{"formula": "YSc3Si6Ge6", "sg": "Cm", "xc": "r2SCAN", "transverse speed of sound in a polycrystal [km/s]": 3.675, "elastic Debye temperature [K]": 460.0}
{"formula": "monoclinic Cd4TeS2Se", "sg": "Cm", "xc": "PET-OMat-S (machine-learned potential)", "transverse speed of sound in a polycrystal [km/s]": 1.729, "elastic Debye temperature [K]": 187.4}
{"formula": "LiMgSc8Ag2Zn4", "sg": "P2/m", "xc": "MACE-MPA-0 (machine-learned potential)", "transverse speed of sound in a polycrystal [km/s]": 2.676, "elastic Debye temperature [K]": 327.6}
{"formula": "orthorhombic TiWRu3Co2Ni", "sg": "I212121", "xc": "PET-OMat-S (machine-learned potential)", "transverse speed of sound in a polycrystal [km/s]": 3.077, "elastic Debye temperature [K]": 434.9}
{"formula": "rhombohedral Pd3PtSe8", "sg": "R-3", "xc": "r2SCAN", "transverse speed of sound in a polycrystal [km/s]": 1.362, "elastic Debye temperature [K]": 169.3}
{"formula": "Ta4TiWMo10", "sg": "Cmmm", "xc": "EAM (force field)", "transverse speed of sound in a polycrystal [km/s]": 2.883, "elastic Debye temperature [K]": 379.1}
{"formula": "monoclinic BaSrSnTe3", "sg": "C2", "xc": "PET-MAD-S 1.6 (machine-learned potential)", "transverse speed of sound in a polycrystal [km/s]": 1.883, "elastic Debye temperature [K]": 184.7}
{"formula": "Cs2MgZnTl2F8", "sg": "Amm2", "xc": "SevenNet-l3i5+D3(BJ) (machine-learned potential)", "transverse speed of sound in a polycrystal [km/s]": 1.489, "elastic Debye temperature [K]": 188.5}
{"formula": "tetragonal ScMn2Al5", "sg": "I4/mmm", "xc": "PBEsol", "transverse speed of sound in a polycrystal [km/s]": 4.644, "elastic Debye temperature [K]": 620.6}
{"formula": "Mg2Hg8S2Te7Se", "sg": "Pm", "xc": "PET-MAD-S 1.6 (machine-learned potential)", "transverse speed of sound in a polycrystal [km/s]": 1.337, "elastic Debye temperature [K]": 140.5}
{"formula": "orthorhombic FrZnI3", "sg": "Cmc21", "xc": "PBEsol", "transverse speed of sound in a polycrystal [km/s]": 0.911, "elastic Debye temperature [K]": 86.46}
{"formula": "monoclinic VIr2Te3Se3", "sg": "Cm", "xc": "SevenNet-0 (machine-learned potential)", "transverse speed of sound in a polycrystal [km/s]": 1.589, "elastic Debye temperature [K]": 188.2}
{"formula": "Sc2TaNbPd12", "sg": "I4/mmm", "xc": "SevenNet-0 (machine-learned potential)", "transverse speed of sound in a polycrystal [km/s]": 2.001, "elastic Debye temperature [K]": 267.6}
{"formula": "monoclinic V3Sn5Ge", "sg": "C2", "xc": "PET-OMat-S (machine-learned potential)", "transverse speed of sound in a polycrystal [km/s]": 2.558, "elastic Debye temperature [K]": 317.4}
{"formula": "tetragonal Sc2PN", "sg": "P4/mmm", "xc": "r2SCAN", "transverse speed of sound in a polycrystal [km/s]": 5.175, "elastic Debye temperature [K]": 685.0}
{"formula": "rhombohedral La3YZn3Ga", "sg": "R3m", "xc": "PET-OMat-S (machine-learned potential)", "transverse speed of sound in a polycrystal [km/s]": 1.931, "elastic Debye temperature [K]": 217.2}
{"formula": "ZrTaCoSi2", "sg": "I-4m2", "xc": "r2SCAN", "transverse speed of sound in a polycrystal [km/s]": 2.818, "elastic Debye temperature [K]": 374.3}
{"formula": "orthorhombic LuScInF7", "sg": "Immm", "xc": "SevenNet-0 (machine-learned potential)", "transverse speed of sound in a polycrystal [km/s]": 2.521, "elastic Debye temperature [K]": 334.4}
{"formula": "monoclinic RbTl2ClBr2", "sg": "Cm", "xc": "PET-OMat-S (machine-learned potential)", "transverse speed of sound in a polycrystal [km/s]": 1.175, "elastic Debye temperature [K]": 115.6}
{"formula": "orthorhombic AgGa2AsSeS", "sg": "C2221", "xc": "PET-OMat-S (machine-learned potential)", "transverse speed of sound in a polycrystal [km/s]": 2.199, "elastic Debye temperature [K]": 253.9}
{"formula": "monoclinic Sr2UCuAgS5", "sg": "Cm", "xc": "MACE-MPA-0 (machine-learned potential)", "transverse speed of sound in a polycrystal [km/s]": 2.036, "elastic Debye temperature [K]": 237.0}
{"formula": "tetragonal Zr4TaNb4V3N4", "sg": "I4mm", "xc": "SevenNet-l3i5 (machine-learned potential)", "transverse speed of sound in a polycrystal [km/s]": 2.796, "elastic Debye temperature [K]": 381.1}
{"formula": "monoclinic CsRb3Ag2PAs", "sg": "Pm", "xc": "MACE-MPA-0 (machine-learned potential)", "transverse speed of sound in a polycrystal [km/s]": 1.365, "elastic Debye temperature [K]": 140.5}
{"formula": "tetragonal Ba2Sr2Ga12Al3In", "sg": "I4mm", "xc": "PET-OMat-S (machine-learned potential)", "transverse speed of sound in a polycrystal [km/s]": 2.118, "elastic Debye temperature [K]": 246.4}
{"formula": "monoclinic Sn5PbO8", "sg": "P2/m", "xc": "SevenNet-0 (machine-learned potential)", "remark": "doubtful: it relaxed to a cell whose proportions differ from the given one's by over 8%", "transverse speed of sound in a polycrystal [km/s]": 1.855, "elastic Debye temperature [K]": 240.7}
{"formula": "SrCaGeO4", "sg": "Cmcm", "xc": "MACE-MPA-0 (machine-learned potential)", "transverse speed of sound in a polycrystal [km/s]": 3.920, "elastic Debye temperature [K]": 554.3}
{"formula": "K2In2I5Br", "sg": "P1", "xc": "PET-OMAD-S+D3(BJ) (machine-learned potential)", "transverse speed of sound in a polycrystal [km/s]": 0.993, "elastic Debye temperature [K]": 98.97}
{"formula": "tetragonal Ti6Mo3WRh2", "sg": "I4mm", "xc": "PET-OMat-S (machine-learned potential)", "transverse speed of sound in a polycrystal [km/s]": 2.154, "elastic Debye temperature [K]": 290.7}
{"formula": "Ti5VPd3", "sg": "Fmm2", "xc": "MACE-MPA-0 (machine-learned potential)", "transverse speed of sound in a polycrystal [km/s]": 2.537, "elastic Debye temperature [K]": 339.5}
{"formula": "monoclinic Hg2SeS", "sg": "Cm", "xc": "SOGGA", "transverse speed of sound in a polycrystal [km/s]": 1.341, "elastic Debye temperature [K]": 150.6}
{"formula": "orthorhombic La6Ni4N6SbP3", "sg": "Amm2", "xc": "PET-OMat-S (machine-learned potential)", "transverse speed of sound in a polycrystal [km/s]": 3.039, "elastic Debye temperature [K]": 397.4}
{"formula": "orthorhombic Hf3TiNi2Si4", "sg": "Amm2", "xc": "r2SCAN", "transverse speed of sound in a polycrystal [km/s]": 3.413, "elastic Debye temperature [K]": 456.4}